Q: What does DD-PBE0 give for Cl_O in amorphous In-Ga-Zn-O (In:Ga:Zn = 1:3:6) (Fermi level at the conduction band minimum, against ½Cl2 and ½O2) (remark: a learned potential made the glass; not checked against measurements)?
A: The standard deviation over sites of the formation energy (charge +1) is 0.75 eV.

Q: What does r²SCAN give for oxygen vacancy (V_O) in amorphous indium gallium zinc oxide with In:Ga:Zn = 1:1:2 (Fermi level at the conduction band minimum, against ½O2) (remark: a learned potential made the glass; not checked against measurements; some of its traps are shallow in r2SCAN, and may ionise in a larger cell)?
A: The standard deviation over sites of the formation energy (charge 0) is 0.39 eV.

Q: What does HSE06 give for oxygen vacancy in amorphous InGaZnO<sub>4</sub> (cooling rate 3 K/ps) (Fermi level at the conduction band minimum, against ½O2) (remark: a learned potential made the glass; not checked against measurements; some of its traps are shallow in r2SCAN, and may ionise in a larger cell)?
A: The standard deviation over sites of the formation energy (charge 0) is 0.41 eV.

Q: What does HSE06 give for Cl_O in amorphous In-Ga-Zn-O (In:Ga:Zn = 2:2:1) (Fermi level at the conduction band minimum, against ½Cl2 and ½O2) (remark: a learned potential made the glass; not checked against measurements; some of its traps are shallow in r2SCAN, and may ionise in a larger cell)?
A: The standard deviation over sites of the formation energy (charge -1) is 0.66 eV.

Q: What does HSE06 give for O at an interstitial site in amorphous In-Ga-Zn oxide (In:Ga:Zn = 2:3:1 at. ratio) (Fermi level at the conduction band minimum, against ½O2) (remark: a learned potential made the glass; not checked against measurements, and a related check on crystals missed)?
A: The standard deviation over sites of the formation energy (charge 0) is 0.23 eV and the standard deviation over sites of the formation energy (charge -2) is 0.35 eV.

Q: What does HSE06 give for interstitial Cl in amorphous In-Zn oxide (In:Zn = 1:2) (Fermi level at the conduction band minimum, against ½Cl2) (remark: a learned potential made the glass; not checked against measurements)?
A: The standard deviation over sites of the formation energy (charge -1) is 0.26 eV.

Task: estimate the HSE06 (relaxed in HSE06) result for F_O in amorphous In-Zn oxide (In:Zn = 5:1) (Fermi level at the conduction band minimum, against ½F2 and ½O2) (remark: a learned potential made the glass; not checked against measurements; some sites trap no further electrons).
Answer: standard deviation over sites of the formation energy (charge +1) 0.24 eV

Task: estimate the HSE06 result for F_O in amorphous In-Ga-Zn-O (In:Ga:Zn = 4:1:1) (Fermi level at the conduction band minimum, against ½F2 and ½O2) (remark: a learned potential made the glass; not checked against measurements; the sites that gave a value needn't be typical; some sites trap no further electrons; some of its traps are shallow in r2SCAN, and may ionise in a larger cell).
Answer: standard deviation over sites of the formation energy (charge -1) 0.75 eV